| compound | symmetry | case | theory | remark | principal ⁹¹Zr hyperfine value (smallest in size) [MHz] | principal ⁹¹Zr hyperfine value (middle in size) [MHz] | principal ⁹¹Zr hyperfine value (largest in size) [MHz] |
|---|---|---|---|---|---|---|---|
| monoclinic ZrO2 | P21/c | Ge on Zr's site next to Sc on Zr's site, charge 0, spin 1/2, about C1 symmetry, nucleus: Zr with 7 O at 2.04 to 2.33 Å, 2.17 Å from the atom with the most spin | HSE06 | a lower, rearranged state exists; the isotropic part is numerically unsure by about 3 MHz; the isotropic part lacks core polarization | 12.0 | 14.0 | 14.5 |